First-principles data

We ran rev-vdW-DF2//r²SCAN+rVV10 on a neutral Ga atom on Si's site in H-covered Si(001)-2×1 (2.36 nm² cell) (remark: r2SCAN+rVV10 missed its lab check; a state is metallic, and so sensitive to the k-mesh) and found that its segregation energy from the ninth atomic layer to the top atomic layer (negative if favourable) is 0.10 eV, its segregation energy from the ninth atomic layer to the second atomic layer (negative if favourable) is 0.05 eV, its segregation energy from the ninth atomic layer to the third atomic layer (between the dimer rows) (negative if favourable) is -0.14 eV, its segregation energy from the ninth atomic layer to the third atomic layer (under a dimer row) (negative if favourable) is 0.20 eV, its segregation energy from the ninth atomic layer to the fourth atomic layer (between the dimer rows) (negative if favourable) is -0.07 eV and its segregation energy from the ninth atomic layer to the fourth atomic layer (under a dimer row) (negative if favourable) is 0.15 eV. When a neutral Pb atom on Si's site in H-terminated Si(001)-(2×1) under −1.5% biaxial strain (2.29 nm² cell) is calculated with rev-vdW-DF2//r²SCAN+rVV10 (remark: r2SCAN+rVV10 missed its lab check), the segregation energy from the ninth atomic layer to the top atomic layer (negative if favourable) is -0.25 eV, the segregation energy from the ninth atomic layer to the second atomic layer (negative if favourable) is -0.29 eV, the segregation energy from the ninth atomic layer to the third atomic layer (between the dimer rows) (negative if favourable) is -0.29 eV, the segregation energy from the ninth atomic layer to the third atomic layer (under a dimer row) (negative if favourable) is 0.01 eV, the segregation energy from the ninth atomic layer to the fourth atomic layer (between the dimer rows) (negative if favourable) is -0.25 eV and the segregation energy from the ninth atomic layer to the fourth atomic layer (under a dimer row) (negative if favourable) is 0.17 eV.